SnSi₃ (space group P4̄m2, #115), uniaxial strain ε = +0.75% along [110]; GFN1-xTB (tight binding); volume 24 Å³ per atom
LiAgO (space group F4̄3m, #216); MS2; volume 13 Å³ per atom
AlBN₂ (space group P3m1, #156), +3% biaxial strain parallel to (0001); PET-OMat-S (machine-learned potential); volume 9 Å³ per atom
Pd₂Ni₅ (space group Immm, #71); DFT-PBE; volume 12 Å³ per atom